Calculated properties

We ran HSE06 on monticellite (calcium magnesium orthosilicate) (Pnma, #62) (temperature: 300) and found that its maximum directional lattice thermal conductivity κ_lat at T = 300 K (BTE with HSE06 force constants) is 6.72 W/m·K, its κL,avg (300 K, isotopically pure, BTE, HSE06) is 6.05 W/m·K, its τ_4ph⁻¹/τ_tot⁻¹ for heat-carrying phonons at T = 300 K (HSE06, Boltzmann equation) is 6.2 %, its MFP below which phonons contribute 50% of κ_lat at 300 K (HSE06, BTE) is 22.6 nm, its lattice thermal conductivity κa at 300 K (Boltzmann transport, HSE06 hybrid functional) is 4.43 W/m·K and its lattice thermal conductivity along the b axis at 300 K from the Boltzmann transport equation with HSE06 is 6.72 W/m·K. Measurements on it find a thermal conductivity of 3.18 W/(m K) (monticellite, 298 K).
When chalcopyrite cadmium silicon diarsenide (I-42d, #122) (temperature: 300) is calculated with HSE06, the maximum directional lattice thermal conductivity κ_lat at T = 300 K (BTE with HSE06 force constants) is 8.74 W/m·K, the κL,avg (300 K, isotopically pure, BTE, HSE06) is 8.56 W/m·K, the τ_4ph⁻¹/τ_tot⁻¹ for heat-carrying phonons at T = 300 K (HSE06, Boltzmann equation) is 13.0 %, the MFP below which phonons contribute 50% of κ_lat at 300 K (HSE06, BTE) is 267.8 nm, the lattice thermal conductivity κa at 300 K (Boltzmann transport, HSE06 hybrid functional) is 8.74 W/m·K and the lattice thermal conductivity along the b axis at 300 K from the Boltzmann transport equation with HSE06 is 8.74 W/m·K.
We ran HSE06 on SnCdAg2Te4 (I-42m, #121) and found that its maximum directional lattice thermal conductivity κ_lat at T = 300 K (BTE with HSE06 force constants) is 1.80 W/m·K and its κL enhancement of the isotopically pure crystal over natural abundance at 300 K in HSE06 is 0.44 %.
We ran HSE06 on Ga3YN4 (Cm, #8) (temperature: 300) and found that its maximum directional lattice thermal conductivity κ_lat at T = 300 K (BTE with HSE06 force constants) is 37.27 W/m·K, its κL,avg (300 K, isotopically pure, BTE, HSE06) is 26.65 W/m·K, its τ_4ph⁻¹/τ_tot⁻¹ for heat-carrying phonons at T = 300 K (HSE06, Boltzmann equation) is 3.0 %, its MFP below which phonons contribute 50% of κ_lat at 300 K (HSE06, BTE) is 61.1 nm, its lattice thermal conductivity κa at 300 K (Boltzmann transport, HSE06 hybrid functional) is 22.92 W/m·K and its lattice thermal conductivity along the b axis at 300 K from the Boltzmann transport equation with HSE06 is 37.27 W/m·K.